Formula & System & Method & Remark & Result \\
\hline
bare, unpassivated NiSi(010) (space group No. 62, Pnma setting, b shortest) & surface Ni atom (bonded to 4 Si, and to Se of the adsorbate; 0.2 Å above the adsorbate-free surface's top heavy atom) beside intact adsorbed H2Se, adsorbate coverage of 0.89 per nm² & RPBE ΔSCF on r2SCAN+rVV10 geometries & its lab check passed, but had no case like this; the thin slab distorts; the surface is metastable, as it has a lower form; its calibration, in a metal, may not carry over; at best metastable, as a reacted form is lower & Ni 2p3/2 BE (vs. E$_{F}$, one-point calibration to experiment) 853.01 eV \\
bare NiAl(110) & surface Ni atom (bonded to 6 Al and 3 Ni, and to N of the adsorbate; 0.1 Å below the adsorbate-free surface's top heavy atom; one of 2 alike) beside intact adsorbed NO, coverage 1.08 per nm² & PBEsol ΔSCF on r2SCAN+rVV10 geometries & its lab check passed, but had no case like this & Ni 2p3/2 BE (vs. E$_{F}$, one-point calibration to experiment) 852.72 eV; Ni 2p3/2 chemical shift referenced to the substrate's own Ni 2p3/2 line -0.15 eV \\
bare Ni(111) & surface Ni atom (bonded to 9 Ni; level with the surface's top heavy atom; one of 16 alike) & r2SCAN ΔSCF on r2SCAN+rVV10 geometries & its calibration, in a metal, may not carry over; about the mean of a spin-split line & Ni 2p3/2 BE (vs. E$_{F}$, one-point calibration to experiment) 851.83 eV \\
gaseous bis(1-dimethylamino-2-propoxo)nickel (Ni(dmap)2) & Ni atom (bonded to 2 O and 2 N), isolated molecule & PBEsol ΔSCF on r2SCAN+rVV10 geometries & its lab check passed, but lacked some of these elements; its calibration, in a metal, may not carry over; functionals disagree widely; less sure for a transition metal in a compound & Ni 2p3/2 binding energy (referenced to the vacuum level, calibrated to one measured line) 858.69 eV \\